Calculated properties

When aqueous-phase [B(C$_{3}$H$_{2}$O$_{4}$)(OH)$_{2}$]− (tetrahedral, singlet, ligand bound by 2 carboxyl O; ligand, in any protonation state: malonate) is calculated with B3LYP-D4/C-PCM with 12 explicit outer waters, the ⟨r(B–O_carboxyl)⟩ is 1.527 Å, the average B–O distance to the hydroxo ligands is 1.427 Å, the number of H-bonds donated to outer-shell waters is 2 and the number of solute–outer water hydrogen bonds with the solute as acceptor is 6.